First-principles data

With mBEEF, we obtain for neutral gold on the sulfur site (Au<sub>S</sub>) (3-fold site) in BaScAuS<sub>3</sub> (Cmcm, no. 63) (36-atom cell, from the pure elements) (remark: doubtful: it includes the strain energy of another functional's geometry) a formation enthalpy of 3.06 eV.
With MACE-MPA-0+D3(BJ) (machine-learned potential), we obtain for neutral silver on the gallium site (Ag<sub>Ga</sub>) in AgGaSe<sub>2</sub>O<sub>8</sub> (C2/m, no. 12) (48-atom cell, from the pure elements) a formation enthalpy of 4.84 eV.
Calculations on a neutral C interstitial in TiNbGaC (P-6m2) (32-atom cell, from the pure elements) with PBEsol yield a formation enthalpy of 2.47 eV.
With PET-OMat-S (machine-learned potential), we obtain for a neutral vacancy on the bromine sublattice (V<sub>Br</sub>) in KSrBr<sub>3</sub> (R-3, no. 148) (30-atom cell, from the pure elements) a formation enthalpy of 3.81 eV.
With PET-OMAD-S (machine-learned potential), we obtain for a neutral Se vacancy (next to 3 Mo) in Mo3ReS4Se4 (Pmm2) (24-atom cell, from the pure elements) (remark: doubtful: it includes the strain energy of another functional's geometry) a formation enthalpy of 2.87 eV.
With PET-OMAD-S (machine-learned potential), we obtain for a neutral Sr-on-La antisite in SrLaCu2As2 (P-3m1) (24-atom cell, from the pure elements) a formation enthalpy of 0.34 eV.
With PBEsol, we obtain for a neutral vacancy on the aluminum sublattice (V<sub>Al</sub>) in Zr<sub>2</sub>Pd<sub>4</sub>ZnAl (P-3m1, no. 164) (72-atom cell, from the pure elements) a formation enthalpy of 2.61 eV.
With PET-OMAD-S (machine-learned potential), we obtain for a neutral vacancy on the hafnium sublattice (V<sub>Hf</sub>) in HfTiMoCu (P4mm, no. 99) (32-atom cell, from the pure elements) a formation enthalpy of 3.31 eV.